Calculated properties

Compound & Symmetry & System & Functional & Remark & Result \\
\hline
RhCl(CO)$_{2}$ on B/Rh(211) at an B precoverage of 10.3 atoms/nm² & - & A = 1.07 nm² & rev-vdW-DF2 & it may split as it lands & Rh–Cl bond length in the adsorbate 2.43 angstrom \\
2H-MoTe2 (P63/mmc) with Ta on 2% of the Mo sites (2.6×10²⁰ cm⁻³) & - & bulk layered crystal, periodic array of neutral dopants, at the undoped r2SCAN+rVV10 lattice, no spin-orbit coupling & r2SCAN on r2SCAN+rVV10 geometries & not checked against measurements; the sampled k-points may miss some valleys & E$_{VBM}$ − E$_{F}$ 0.082 eV; height of the conduction-band minimum (CBM) above the Fermi energy 0.946 eV \\
OH-terminated amorphous Al$_{2}$O$_{3}$ (7.2 OH nm⁻²) & - & C atom (bonded to 2 C and Si) of intact adsorbed SiPh(OMe)3, surface concentration Γ = 0.45 nm⁻² & r2SCAN ΔSCF on r2SCAN+rVV10 geometries & not checked against measurements; one small patch, and a learned potential made the glass; the surface is metastable, as it has a lower form & core-level C 1s binding-energy shift (relative to C bonded to 2 C and Si in gaseous SiPh(OMe)3) 0.18 eV; initial-state part of the C 1s shift (relative to C bonded to 2 C and Si in gaseous SiPh(OMe)3) 0.88 eV; final-state (screening) part of the C 1s shift (relative to C bonded to 2 C and Si in gaseous SiPh(OMe)3) -0.70 eV \\
ordered Ga$_{0.875}$Al$_{0.125}$As & #216 & vanadium atom occupying an Al lattice site, chemically ordered alloy & DFT (r2SCAN) & - & number of unpaired electrons in the 0 charge state 2; number of unpaired electrons in the -1 charge state 3; local magnetic moment on the V atom in charge state 0, within its PAW sphere 1.94 μB; local magnetic moment on the V atom in charge state -1, within its PAW sphere 2.33 μB \\
clean bixbyite In$_{2}$O$_{3}$(111) surface & - & surface O atom (bonded to O and 2 In; 0.2 Å below the adsorbate-free surface's top heavy atom) beside reacted F2 (split into 2 × F (on In)), surface concentration Γ = 0.56 nm⁻² & r2SCAN on r2SCAN+rVV10 geometries & other products may be lower; less sure, as electrons probably drifted into a level that the hole pulls down & final-state Bader charge of O, including the core-hole charge -0.39 e \\
low quartz (silica) & - & complex of a S atom occupying an O lattice site and a Si vacancy ($\mathrm{S_{O}}$–$\mathrm{V_{Si}}$), charge -1, spin 1/2, about C1 symmetry, nucleus: O with 2 Si at 1.60 to 1.83 Å, 2.77 Å from the atom with the most spin & hybrid DFT (HSE06) & this charge is never the stable one & ¹⁷O A$_{iso}$ -4.56 MHz; uniaxial hyperfine constant b of the oxygen-17 nucleus (A∥ = a + 2b) -2.06 MHz; ¹⁷O NQCC -6.51 MHz; nuclear quadrupole coupling asymmetry η 0.17; Voronoi spin population of the atom 0.014 electrons; spin-up minus spin-down s occupation in the atom's PAW sphere 0.001 electrons \\
reaction Cu(iPr-amd)* + H* → Cu* + HiPr-amd* on Al/Cu-terminated θ-CuAl2(101) & - & HiPr-amd: N,N'-diisopropylacetamidine, iPr-amd: N,N'-diisopropylacetamidinate & harmonic transition-state theory on rev-vdW-DF2 & this method missed its lab check on barriers & common logarithm of the rate constant of the forward reaction in s⁻¹ per site, at 200 °C and unit coverages -0.9; common logarithm of the rate constant of the forward reaction in s⁻¹ per site, at 300 °C and unit coverages 1.6; common logarithm of the rate constant of the forward reaction in s⁻¹ per site, at 400 °C and unit coverages 3.4; base-10 logarithm of the per-site reverse rate constant in s⁻¹ at 300 °C and unit coverages 5.3 \\
C & Fd-3m & Pd on C's site, net spin 3 μB at charge -1 and 2 μB at charge -2 & DD-r2SCAN + one-dimensional multiphonon theory with HSE06 coupling & from an extrapolated curve; such values missed their lab check badly, and real capture can be far faster & direct MPE electron capture cross section at 300 K (initial charge -1) 1.5e-19 cm² \\
dangling bond on an N atom bonded to three Ga, near the Al$_{2}$O$_{3}$–GaN(0001) interface & - & 1.0 Å into the GaN from interface 2, the N face, (000-1), of GaN against Al2O3, total charge 0, reaction: N• + H2 → N-H + H & DFT (r2SCAN) & one path at one site in one model; the top is that of the reactants' approach, before the bond breaks; not checked against measurements & energy of the transition state with respect to the neutral dangling bond plus free H$_{2}$ 0.48 eV \\
monoclinic hafnia & - & complex of an Al atom occupying a Hf lattice site and a S atom occupying an O lattice site ($\mathrm{Al_{Hf}}$–$\mathrm{S_{O}}$), charge +3, at a 3-fold site of O, C1 symmetry, local vibrational mode: the 2nd highest of 2, mainly a stretch of O-S & PBEsol at r2SCAN's lattice & its lab check passed, but had no case like this; may lie within the host's longitudinal optical band & harmonic frequency 833 cm⁻¹ \\
F⁻-assisted Ge–Si bond oxidation by H$_{2}$O$_{2}$ in water for the GeH(SiH$_{3}$)$_{2}$-SiH$_{3}$ cluster model of SiGe & - & 3 further explicit waters, etchant at 1 mol/L, its parts already together, a second alternative to the lowest path found, multistep oxidation & PBE0-D3(BJ)/SMD//B3LYP-D4 & this method missed its lab check; ωB97M-V's barriers for Ge and SiGe are far above those from measured etch rates & Gibbs energy of activation at 25 °C taken as the largest increase from the reactants or any preceding minimum 88.5 kJ/mol \\
Re_2 on bare Ge(100)-p(2×2) featuring buckled surface dimers, no passivation & - & most stable structure found, including reactions with the surface & rev-vdW-DF2 & the same calculation in r2SCAN+rVV10 missed its lab check; an atom lies within the surface; the lowest form lies wholly beneath the top layer; it reacts with the surface, and a lower structure may well be missing & energy per atom to break the cluster up completely into isolated adatoms on the surface -0.11 eV; energy per metal atom referenced to the bulk phase of the metal 1.56 eV; average energy per atom needed to remove all atoms of the cluster from the surface to vacuum as free atoms 6.52 eV \\
W atom inserted into amorphous In$_{2}$O$_{3}$ & - & charge state q = +6, arithmetic mean over cells & DFT (r2SCAN) & a learned potential made the glass; a saddle is unconfirmed & QTAIM charge of W at the transition state of migration 2.96 e; total magnetic moment at the transition state of migration 0.0 μB; NN distance of W (migration transition state, TS) 1.83 angstrom; saddle-point strain energy of the amorphous network during migration 14.80 eV \\
a-SiOCN (11 at.% H, Si$_{40}$O$_{40}$N$_{18}$C$_{10}$H$_{14}$ supercell) & - & reaction Si-C + CH3OH → Si-OCH3 + H-C of one molecule with one Si-C bond, one representative site, d(Si–C) = 1.84 Å, attacked Si bound to 1 O + 3 C, leaving C to 2 H + 2 Si, ∠Si–C–X = 105°, 109°, 114° & transition-state theory on r2SCAN+rVV10 & not checked against measurements; the glass is a bond-switching model; no tunnelling or back reaction & pre-exponential factor including the ZPE term at 900 °C (log10 of the value in s⁻¹) 11.1 \\
reaction AlH3(N(CH3)3)* → AlH3* + N(CH3)3* on Al/Co-terminated CoAl(110) precovered with 6.6 CO per nm² & - & A = 0.91 nm² & rev-vdW-DF2 & this method missed its lab check on clean surfaces' barriers; no saddle, and the path may rise further & barrier along the proposed path, relative to the adsorbed reactant 1.30 eV; maximum energy along the proposed reaction path, relative to the gas-phase reactant -1.67 eV \\
F⁻-induced Si–Ge bond scission in the SiGe model cluster SiH$_{2}$(GeH$_{3}$)-GeH$_{3}$ in water & - & plus 6 explicit H2O, etchant conc. 1 M, proceeding associatively & ωB97M-V/C-PCM//B3LYP-D4 & this method missed its lab check & ΔG(separated reactants → product complex) at 25 °C -19.4 kJ/mol \\